Calculated properties

Calculations on monoclinic BiNbZr₃ in C2/m with r2SCAN yield a volume-normalized absorption cross section of a small nanosphere in water (400–700 nm) of 12 μm²/μm³ and a volume-normalized absorption cross section of a small nanosphere in water (700–1350 nm) of 4.2 μm²/μm³.
With r2SCAN, we obtain for monoclinic CoCuS₄ in P2/m a volume-normalized absorption cross section of a small nanosphere in water (400–700 nm) of 13 μm²/μm³ and a volume-normalized absorption cross section of a small nanosphere in water (700–1350 nm) of 16 μm²/μm³.
Calculations on hexagonal HgPbYb in P6₃/mmc with r2SCAN yield a volume-normalized absorption cross section of a small nanosphere in water (400–700 nm) of 17 μm²/μm³ and a volume-normalized absorption cross section of a small nanosphere in water (700–1350 nm) of 4.5 μm²/μm³.
With r2SCAN, we obtain for tetragonal BiCa₂IrN in P4/mmm a volume-normalized absorption cross section of a small nanosphere in water (400–700 nm) of 22 μm²/μm³ and a volume-normalized absorption cross section of a small nanosphere in water (700–1350 nm) of 9.7 μm²/μm³.
Calculations on orthorhombic Pt₃SnY₄ in Pmm2 with r2SCAN yield a volume-normalized absorption cross section of a small nanosphere in water (400–700 nm) of 19 μm²/μm³ and a volume-normalized absorption cross section of a small nanosphere in water (700–1350 nm) of 6.1 μm²/μm³.
With r2SCAN, we obtain for tetragonal Al₄CuY₂Zn₃ in P4̄m2 a volume-normalized absorption cross section of a small nanosphere in water (400–700 nm) of 13 μm²/μm³ and a volume-normalized absorption cross section of a small nanosphere in water (700–1350 nm) of 6.1 μm²/μm³.
With r2SCAN, we obtain for cubic Nb₆SbTe in Pm3̄ a volume-normalized absorption cross section of a small nanosphere in water (400–700 nm) of 9.2 μm²/μm³ and a volume-normalized absorption cross section of a small nanosphere in water (700–1350 nm) of 3.2 μm²/μm³.
Calculations on trigonal tin sesquiselenide (Sn₂Se₃) in P3̄m1 with r2SCAN+rVV10 yield a volume-normalized absorption cross section of a small nanosphere in water (400–700 nm) of 7.4 μm²/μm³ and a volume-normalized absorption cross section of a small nanosphere in water (700–1350 nm) of 11 μm²/μm³.
Calculations on orthorhombic Al₆Ga₂Pt in Immm with r2SCAN yield a volume-normalized absorption cross section of a small nanosphere in water (400–700 nm) of 6.0 μm²/μm³ and a volume-normalized absorption cross section of a small nanosphere in water (700–1350 nm) of 5.5 μm²/μm³.
With r2SCAN, we obtain for rhombohedral Au₂In₂Ni₃ in R3̄m a volume-normalized absorption cross section of a small nanosphere in water (400–700 nm) of 21 μm²/μm³ and a volume-normalized absorption cross section of a small nanosphere in water (700–1350 nm) of 5.9 μm²/μm³.
Calculations on rhombohedral Bi₃S₄ in R3̄m with r2SCAN+rVV10 yield a volume-normalized absorption cross section of a small nanosphere in water (400–700 nm) of 5.9 μm²/μm³ and a volume-normalized absorption cross section of a small nanosphere in water (700–1350 nm) of 9.0 μm²/μm³.
With r2SCAN, we obtain for monoclinic Ta₄TiW in C2/m a volume-normalized absorption cross section of a small nanosphere in water (400–700 nm) of 16 μm²/μm³ and a volume-normalized absorption cross section of a small nanosphere in water (700–1350 nm) of 4.6 μm²/μm³.